DFT results

According to PET-OMAD-S (machine-learned potential), hexagonal Hf2N2S in P6_3/mmc, No. 194 has a lowest zone-center optical phonon frequency (negative if imaginary) of 50.94 1/cm. At the PBE level, Pb5S4Se in R-3m shows a lowest zone-center optical phonon frequency (negative if imaginary) of 28.06 1/cm. According to PET-OMat-S (machine-learned potential), orthorhombic ZrCs2PAs in Immm, No. 71 (remark: doubtful: it relaxed to a cell whose proportions differ from the given one's by over 8%) has a lowest zone-center optical phonon frequency (negative if imaginary) of 59.94 1/cm. At the PBEsol level, tetragonal InScLi2O4 in I-4m2, No. 119 shows a lowest zone-center optical phonon frequency (negative if imaginary) of 129.5 1/cm, a one-third of the trace of the high-frequency dielectric tensor of 4.308, a direction-averaged n(0) of 2.075 and a birefringence (ne − no) of -0.007.